{"formula": "MoSe2, doped with 10^15.8 cm⁻³ As, grown at 1100 °C with anion share 0.4", "xc": "VASP (PBEsol)", "remark": "in holes, at the solubility limit", "log10 of the doping limit in cm⁻³": 19.93}
{"formula": "cesium hexabromoselenate (Cs2SeBr6)", "sg": "Fm-3m", "xc": "r2SCAN", "clamped-ion permittivity ε_∞ computed with the r2SCAN functional": 4.24}
{"formula": "4-fold vacancy in Y2O3 (Δμ(O) = −3 eV)", "xc": "VASP (PBEsol, Makov-Payne)", "trap depth of the first electron [eV]": 2.10, "optical depth of the first trapped electron [eV]": 2.92, "E_b [eV]": 0.000}
{"formula": "YBiCl6", "sg": "R3", "xc": "r2SCAN+rVV10", "density [g/cm^3]": 3.49, "energy above the convex hull of competing phases [meV per atom]": 18, "atomization energy per atom [eV atom⁻¹]": 3.79}
{"formula": "TiN/HfO2/SiO2 (t_HfO2 = 2.1 nm, t_SiO2 = 0.5 nm, 1 Y at cap plane, 3 N at O plane, 4 Mo at contact plane)", "xc": "PBEsol rigid separation", "ideal work of separation [J m⁻²]": 7.70}
{"formula": "Ga-doped Ge (10^19.63 cm⁻³) grown at 900 °C", "xc": "VASP (PBEsol with hybrid band edges)", "remark": "in holes, at the solubility limit", "log10 of the doping limit in cm⁻³": 20.67}
{"formula": "ZnTe:P ([P] = 10^19.3 cm⁻³, growth temperature 650 °C, anion share 0.4)", "xc": "VASP (PBEsol)", "common logarithm of the number of holes per cubic centimeter": 19.30, "acceptor level above the valence band maximum [eV]": 0.0447, "solute supersaturation Δμ [eV]": -0.148}
{"formula": "19 nm Si with [P] = 6×10²⁰ cm⁻³ on a background of [B] = 1×10¹⁸ cm⁻³ (anneal: 1250 °C, 0.01 s, interstitial multiplier 0.4)", "xc": "r2SCAN solubility by mass action in a pair-diffusion simulation", "electrically active surface concentration [10¹⁹ cm⁻³]": 30.4}
{"formula": "YCuC", "sg": "P4_2/mmc", "xc": "r2SCAN", "net magnetization [μ_B/atom]": 0.00}
{"formula": "LaPt6B2", "sg": "P6/mmm", "case": "(10-10)-oriented surface", "xc": "learned potential, on a structure that it relaxed and DFT didn't", "ΔE_C* (MLFF energy and relaxation, not DFT-relaxed) [eV]": 2.41, "adsorption energy of CH3 predicted by a machine-learned interatomic potential on its own optimized structure, with no DFT optimization [eV]": -0.16, "MLIP adsorption energy of C relative to that of CH3 (MLIP-relaxed structure, no DFT relaxation) [eV]": 2.57}
{"formula": "Pd3Ru overlayer on Ir(111) (+1% strain, 250 °C)", "xc": "Our DFT code (PBE)", "center of the d band [eV]": -2.40, "lowest swap energy with the first subsurface layer [eV]": -0.27, "adsorption energy of CO [eV]": -2.12, "CO–metal stretching vibration frequency in the atop geometry [cm⁻¹]": 480, "C-O bond stretching frequency of CO in the on-top position [cm⁻¹]": 1991}
{"formula": "SrB4O7", "sg": "Pmn21", "xc": "r2SCAN", "density [g/cm^3]": 4.01, "energy above the convex hull of competing phases [meV per atom]": -24, "atomization energy per atom [eV atom⁻¹]": 6.69, "measured": "density 4 g/cm³"}